Computed values

Zn₃Mg₃S₄Se₂ in P4mm (using the Mg₃Cd₃S₄Se₂ cell parameters) was studied in PBEsol, where its calculated minimum direct band gap equals 0.735 eV.
HfGeO4 in Cmmm (at 5 GPa) was studied in HSE06, where its calculated minimum direct band gap equals 3.499 eV.
Within GW (G0W0@r2SCAN), Al₅N₂P₃ in Imm2 is found to have a calculated minimum direct band gap of 1.149 eV.
Within HSE06, SnC (tin monocarbide) in P4₂/mnm (+1% axial strain along [001] at fixed cross-section) (remark: doubtful: the pseudopotential, basis or grid may have caused an error) is found to have a calculated minimum direct band gap of 2.456 eV.
Within r2SCAN+D3(BJ)-ATM, ZrGe₂O₆ in P3̄1m is found to have a calculated minimum direct band gap of 4.337 eV.
ordered Sn₀.₅Ge₀.₅S in Pm was studied in optB88-vdW, where its calculated minimum direct band gap equals 0.685 eV.
Within HSE06, ordered Cd₀.₂₅Zn₀.₇₅Se₀.₇₅Te₀.₂₅ in R3m is found to have a calculated minimum direct band gap of 1.749 eV.
Within DD-RSH-CAM, spinel CdIn2O4 in Fd-3m (+1.2% biaxial strain in the (111) plane) is found to have a calculated minimum direct band gap of 3.656 eV.
Within HISS, Sr3Ti2GeO9 in P-3m1 is found to have a calculated minimum direct band gap of 4.910 eV.
Within CAM-B3LYP, Zn₂MgTe₃ in Cmc2₁ is found to have a calculated minimum direct band gap of 5.058 eV.
InGa5P6 in P3m1 was studied in PBEsol+D3, where its calculated minimum direct band gap equals 0.876 eV.
Within DD-r2SCANH, HgCs₂GeSe₄ in I4̄ is found to have a calculated minimum direct band gap of 2.372 eV.
ZnMg₅O₆ in P6̄m2 was studied in MGGAC, where its calculated minimum direct band gap equals 3.686 eV.
Within HSE06, insoluble anhydrite (anhydrous calcium sulfate) (+1.6% axial strain along [100] at fixed cross-section) is found to have a calculated minimum direct band gap of 8.506 eV.
Ca2Zr3O8 in C2/m was studied in HSE06, where its calculated minimum direct band gap equals 5.597 eV, its isotropic shear modulus μ (Hill approximation) equals 52.50 GPa, its E_Hill equals 137.6 GPa, its Poisson's ratio νH in the Hill approximation equals 0.311, its longitudinal wave velocity of the polycrystalline aggregate equals 6.660 km/s and its polycrystalline shear wave velocity equals 3.491 km/s.
Within GW (G0W0@r2SCAN), CdPb₆Se₇ in I4/mmm (under biaxial strain of -0.5% in the (110) plane) is found to have a calculated minimum direct band gap of 0.908 eV.
Within HSE06, CdSiPBi in I2₁2₁2₁ is found to have a calculated minimum direct band gap of 0.303 eV.
Within HSE06, SnGeSi in C2/m ((100) plane strained biaxially by -2.4%, remaining dimensions unchanged) is found to have a calculated minimum direct band gap of 0.899 eV, an E_strain of 16.25 meV/atom and a mean in-plane stress σ∥ (positive = tensile) of -4.485 GPa.
SnIn₂TeO₈ in Cmmm (2 GPa) was studied in HSE06, where its calculated minimum direct band gap equals 2.656 eV.
Within HSE06, ordered Cd₀.₇₅Zn₀.₂₅Se₀.₂₅Te₀.₇₅ in Pmm2 is found to have a calculated minimum direct band gap of 1.530 eV.
Within PBEsol+D3(BJ), CaKAs in P4/nmm (using the KCaP cell parameters) is found to have a calculated minimum direct band gap of 1.895 eV.
Within PBEsol, ordered In₀.₆Ga₀.₂Al₀.₂N in Cm is found to have a calculated minimum direct band gap of 0.403 eV.
Within HSE06, ordered Cd₀.₅Zn₀.₅S in R3m ([0001], [112̄0] shear strain component = +3%) is found to have a calculated minimum direct band gap of 2.369 eV, an E_strain of 1.296 meV/atom and a stress in shear of 0.611 GPa.
Within HSE06, chalcopyrite Ga₀.₅Al₀.₅N (under biaxial strain of -0.75% in the (001) plane) is found to have a calculated minimum direct band gap of 4.351 eV, an E_strain of 1.224 meV/atom and a mean in-plane stress σ∥ (positive = tensile) of -2.242 GPa.